First-principles data

Crystal & Space group & System & Functional & Remark & Result \\
\hline
BiSbSe$_{3}$ & R3m & - & r²SCAN+D3(BJ) & - & energy of formation -0.35 eV per atom \\
Rb$_{4}$NCl & C2/m & -1.2% biaxial strain in the (001) plane & PET-OMat-S (machine-learned potential) & doubtful: it relaxed to a cell whose proportions differ from the given one's by over 8% & volume 52.1 Å³ per atom \\